First-principles data

[r²SCAN] orthorhombic Au6In2La in Immm: width of the energy range where the principal components of Re ε differ in sign = 0.00 eV, mean interband ε″ (800–2500 nm) = 49
[r²SCAN] orthorhombic Al7Cu5Sr in Imm2: width of the energy range where the principal components of Re ε differ in sign = 0.00 eV, mean interband ε″ (800–2500 nm) = 40
[r²SCAN] Ta3Mo in Pmma: width of the energy range where the principal components of Re ε differ in sign = 0.00 eV, mean interband ε″ (800–2500 nm) = 41
[r²SCAN] Ca2MgZn7 in P-4m2: width of the energy range where the principal components of Re ε differ in sign = 0.00 eV, mean interband ε″ (800–2500 nm) = 26